First-principles data

HSE06@PBE run on S5Se3Zr4, 2D sheet, +3.2% biaxial strain in its plane finished: computed min. direct gap = 2.056 eV
PBEsol run on Ta2Al3C4 in P63/mmc finished: elastic stiffness constant C33 = 351.7 GPa, elastic stiffness constant C44 = 176.8 GPa, νH = 0.220, longitudinal wave speed cL in a polycrystal = 7.259 km s⁻¹, transverse sound velocity vt of the polycrystalline aggregate = 4.350 km s⁻¹, Debye temperature ΘD from the average sound velocity = 643.2 K
PBEsol+D3(BJ) run on Na2S in Pnma finished: computed min. direct gap = 2.370 eV
optB88-vdW run on InN2Sc in P4/mmm, -0.75% uniaxial strain along [001] (remark: doubtful: the gap is so narrow that the bands may be inverted) finished: electron band mass = 0.08 mₑ
LDA run on Y2InGaSe6 in P-6m2 (remark: without LO-TO splitting) finished: highest optical phonon frequency at Γ = 257 cm^-1
PBE run on PtRu2CoSi4 in Pm finished: density of states within about 0.2 eV of the Fermi energy = 0.286 states/eV per atom, spin polarisation near the Fermi level = -3.76 %, maximum spin magnetic moment on a single atom = 0.238 μ_B
PBEsol run on AlAs3Ga2 in Imm2, +1.6% biaxial strain in the (001) plane, other dimensions held finished: mean distance to the closest neighbouring atom = 2.487 Å, distance from aluminum to the closest atom in its first coordination shell = 2.484 Å, maximum first-shell Al–neighbour separation r_max = 2.487 Å
r2SCAN run on AgCrS2 in R3m finished: K0 = 86 GPa